AgBa$_2$Ca$_5$O$_{32}$W$_8$ (#1) was studied in r2SCAN+U+rVV10, where its calculated density equals 6.51 g/cm^3 and its energy relative to competing phases equals 35 meV atom⁻¹.

AlNbO3 (P-6m2) was studied in r²SCAN, where its calculated density equals 5.47 g/cm^3, its energy relative to competing phases equals 19 meV atom⁻¹ and its cohesive energy equals 6.64 eV per atom.

Within r2SCAN+rVV10, In$_2$Se$_4$Te (#87) is found to have a calculated density of 5.61 g/cm^3, an energy relative to competing phases of -2 meV atom⁻¹ and a cohesive energy of 3.15 eV per atom.

CuLa$_{12}$Ni$_5$O$_{24}$ (#2) was studied in r2SCAN+U, where its calculated density equals 6.97 g/cm^3 and its energy relative to competing phases equals 15 meV atom⁻¹.

Within r²SCAN, AgAlMgO$_4$Zn (#7) is found to have a calculated density of 4.90 g/cm^3, an energy relative to competing phases of 86 meV atom⁻¹ and a cohesive energy of 4.78 eV per atom.

BaP$_3$SnY (#63) was studied in r²SCAN, where its calculated density equals 4.44 g/cm^3, its energy relative to competing phases equals 103 meV atom⁻¹ and its cohesive energy equals 4.29 eV per atom.

Within r2SCAN+U, CeO$_6$PtSr$_2$ (#14) is found to have a calculated density of 7.13 g/cm^3 and an energy relative to competing phases of -8 meV atom⁻¹.

BaHfSe$_3$ (#62) was studied in r2SCAN+rVV10, where its calculated density equals 6.64 g/cm^3, its energy relative to competing phases equals 28 meV atom⁻¹ and its cohesive energy equals 5.32 eV per atom.